{"compound": "Ca3F2Sn", "space_group": "Cmcm", "system": "at 1 gigapascals", "method": "GW (G₀W₀@PBEsol)", "strong-absorption edge at α = 10 × 10⁴ cm⁻¹ [eV]": 2.115, "spectral reflectance at 589 nm [%]": 41.87, "real part of the complex refractive index at 589 nm": 4.629, "extinction coefficient κ (λ = 589 nm)": 0.412, "real part of the complex refractive index at 193 nm": 1.021, "extinction coefficient κ (λ = 193 nm)": 1.421}
{"compound": "CaPb4Te5", "space_group": "I4/m", "method": "GGA-PBEsol", "strong-absorption edge at α = 10 × 10⁴ cm⁻¹ [eV]": 1.404, "spectral reflectance at 589 nm [%]": 63.04, "real part of the complex refractive index at 589 nm": 5.437, "extinction coefficient κ (λ = 589 nm)": 4.173, "real part of the complex refractive index at 193 nm": 0.960, "extinction coefficient κ (λ = 193 nm)": 1.556}
{"compound": "InS3Sc", "space_group": "Cmc21", "method": "r2SCAN+D3(BJ)", "strong-absorption edge at α = 10 × 10⁴ cm⁻¹ [eV]": 2.882, "spectral reflectance at 589 nm [%]": 23.70, "real part of the complex refractive index at 589 nm": 2.897, "extinction coefficient κ (λ = 589 nm)": 0.010, "real part of the complex refractive index at 193 nm": 2.019, "extinction coefficient κ (λ = 193 nm)": 1.592}
{"compound": "PbS3Zr", "space_group": "Pm-3m", "method": "TPSS", "strong-absorption edge at α = 10 × 10⁴ cm⁻¹ [eV]": 1.471, "spectral reflectance at 589 nm [%]": 50.29, "real part of the complex refractive index at 589 nm": 4.430, "extinction coefficient κ (λ = 589 nm)": 2.483, "real part of the complex refractive index at 193 nm": 1.322, "extinction coefficient κ (λ = 193 nm)": 1.281}
{"compound": "GeO3Sn", "space_group": "Pm-3m", "method": "HSE06", "strong-absorption edge at α = 10 × 10⁴ cm⁻¹ [eV]": 4.187, "spectral reflectance at 589 nm [%]": 17.33, "extinction coefficient κ (λ = 589 nm)": 0.000, "real part of the complex refractive index at 193 nm": 1.740, "extinction coefficient κ (λ = 193 nm)": 2.026}
{"compound": "O3PdTe", "space_group": "P21/m", "system": "biaxially strained by +2% in the (001) plane, cell otherwise fixed", "method": "r2SCAN+rVV10", "strong-absorption edge at α = 10 × 10⁴ cm⁻¹ [eV]": 2.190, "spectral reflectance at 589 nm [%]": 23.78, "real part of the complex refractive index at 589 nm": 2.839, "extinction coefficient κ (λ = 589 nm)": 0.401, "real part of the complex refractive index at 193 nm": 1.880, "extinction coefficient κ (λ = 193 nm)": 1.343}
{"compound": "ordered Sb2SSe1.5Te0.5", "space_group": "Pm", "method": "rev-vdW-DF2", "strong-absorption edge at α = 10 × 10⁴ cm⁻¹ [eV]": 1.126, "spectral reflectance at 589 nm [%]": 62.05, "real part of the complex refractive index at 589 nm": 5.920, "extinction coefficient κ (λ = 589 nm)": 3.809, "extinction coefficient κ (λ = 193 nm)": 1.418}
{"compound": "ordered CdS0.8Se0.2", "space_group": "I4/m", "system": "+1% axial strain in the [001] direction", "method": "HSE03", "strong-absorption edge at α = 10 × 10⁴ cm⁻¹ [eV]": 2.987, "spectral reflectance at 589 nm [%]": 25.98, "real part of the complex refractive index at 589 nm": 3.079, "extinction coefficient κ (λ = 589 nm)": 0.007, "real part of the complex refractive index at 193 nm": 1.615, "extinction coefficient κ (λ = 193 nm)": 1.972}
{"compound": "HfZrSi2C4", "space_group": "P3m1", "system": "+3% biaxial strain in the (0001) plane", "method": "r²SCAN", "strong-absorption edge at α = 10 × 10⁴ cm⁻¹ [eV]": 1.432, "spectral reflectance at 589 nm [%]": 27.90, "real part of the complex refractive index at 589 nm": 2.912, "extinction coefficient κ (λ = 589 nm)": 0.923, "real part of the complex refractive index at 193 nm": 2.318, "extinction coefficient κ (λ = 193 nm)": 2.398}
{"compound": "HgS5SeZn5", "space_group": "P3m1", "system": "-2.4% axial strain in the [0001] direction", "method": "HSE06", "strong-absorption edge at α = 10 × 10⁴ cm⁻¹ [eV]": 4.117, "spectral reflectance at 589 nm [%]": 17.68, "real part of the complex refractive index at 589 nm": 2.451, "extinction coefficient κ (λ = 589 nm)": 0.004, "real part of the complex refractive index at 193 nm": 2.802, "extinction coefficient κ (λ = 193 nm)": 1.287}
{"compound": "GaNaO8W2", "space_group": "P-3m1", "method": "MS0", "strong-absorption edge at α = 10 × 10⁴ cm⁻¹ [eV]": 5.102, "spectral reflectance at 589 nm [%]": 10.83, "real part of the complex refractive index at 589 nm": 1.981, "extinction coefficient κ (λ = 589 nm)": 0.000, "real part of the complex refractive index at 193 nm": 1.962, "extinction coefficient κ (λ = 193 nm)": 1.052}
{"compound": "Ag2GeMgSe4", "space_group": "Fmm2", "method": "MS1", "strong-absorption edge at α = 10 × 10⁴ cm⁻¹ [eV]": 1.883, "spectral reflectance at 589 nm [%]": 24.38, "real part of the complex refractive index at 589 nm": 2.838, "extinction coefficient κ (λ = 589 nm)": 0.531, "real part of the complex refractive index at 193 nm": 2.127, "extinction coefficient κ (λ = 193 nm)": 1.781}